## Mn2(PO4)(P2O7) (P-1, No. 2)
r2SCAN+U results
bulk elastic modulus: 82 GPa

## D022 tantalum trialuminide
r²SCAN results
bulk elastic modulus: 143 GPa

## Nb2VSe6 (P-1, No. 2)
r2SCAN+rVV10 results
bulk elastic modulus: 30 GPa

## La3(TeO6)(BO3) (P63, No. 173)
r²SCAN results
bulk elastic modulus: 112 GPa

## Al2GeTe (I-42d)
r2SCAN+rVV10 results
bulk elastic modulus: 57 GPa

## barium zincate (P3121, No. 152)
r²SCAN results
bulk elastic modulus: 93 GPa

## FeTe3O7Cl (P21/c, No. 14)
r2SCAN+U+rVV10 results
bulk elastic modulus: 40 GPa

## La3PdO6 (R-3, No. 148)
r²SCAN results
bulk elastic modulus: 134 GPa

## Zr2NiPdCu2In2 (P-4m2, No. 115)
r²SCAN results
bulk elastic modulus: 141 GPa

## ZrPd2Au6 (C2/m, No. 12)
r²SCAN results
bulk elastic modulus: 157 GPa

## thortveitite-type indium disilicate
r²SCAN results
bulk elastic modulus: 171 GPa

## WMoB2 (I-4m2, No. 119)
r²SCAN results
bulk elastic modulus: 342 GPa

## MnTi5Te10 (P-1, No. 2)
r2SCAN+rVV10 results
bulk elastic modulus: 38 GPa

## Ca4Mg3In (R-3m, No. 166)
r²SCAN results
bulk elastic modulus: 29 GPa

## TiMoP2 (P-3m1, No. 164)
r²SCAN results
bulk elastic modulus: 178 GPa

## RbLuS2 (R-3m, No. 166)
r2SCAN+rVV10 results
bulk elastic modulus: 51 GPa

## BaFe2S3 (Pm, No. 6)
r²SCAN results
bulk elastic modulus: 40 GPa

## Sc5NiAl4 (P4/mmm, No. 123)
r²SCAN results
bulk elastic modulus: 87 GPa

## MgZrZnSn (Pmmm, No. 47)
r²SCAN results
bulk elastic modulus: 86 GPa

## C12H16CoN6O2S2 (P-1, No. 2)
r2SCAN+rVV10 results
bulk elastic modulus: 14 GPa

## Sc4PdAu3 (Pmmm)
r²SCAN results
bulk elastic modulus: 118 GPa

## SrZnSn (P63/mmc, No. 194)
r²SCAN results
bulk elastic modulus: 43 GPa

## YMg4Ni (Pmma, No. 51)
r²SCAN results
bulk elastic modulus: 52 GPa

## Na2MgSiO4 (Pc, No. 7)
r²SCAN results
bulk elastic modulus: 80 GPa